Calculated properties

Calculations on Mg2SnSiN4 (I-4) with PBE yield a hole mass (harmonic mean over directions) of 1.091 m_e, a shear modulus (Hill average) of 77.57 GPa, a Young's modulus (Hill average) of 197.3 GPa, an elastic constant C11 of 218.5 GPa and an elastic constant C12 of 95.89 GPa. With MACE-MPA-0 (machine-learned potential), we obtain for HfSiN2O (Cc) a bulk modulus of 122 GPa.